| crystal | case | theory | remark | result |
|---|---|---|---|---|
| Ti substituting for Cu at the (211) twin boundary in θ-CuAl2 | 2.71 solute atoms per nm² | LAK + Landauer transport | the same calculation in r2SCAN missed its lab check on pure metals' clean boundaries; may include another fault beside the boundary; a lower, rearranged form isn't counted; the solute changed the boundary's structure; may not be converged | specific resistance added to the clean boundary's 0.209 fΩ m²; specific resistance 1.16 fΩ m²; mean electron reflection probability 51.9 %; Landauer conductance per area 0.4487 ×10¹⁵ S/m² |
| gas-phase dissociative electron attachment e⁻ + Si(vinyl)F2 → SiF2 + C2H3⁻ | - | r2SCAN-D4//ωB97X-D3(BJ) | not checked against measurements | thermochemical threshold energy at 0 K 1.77 eV |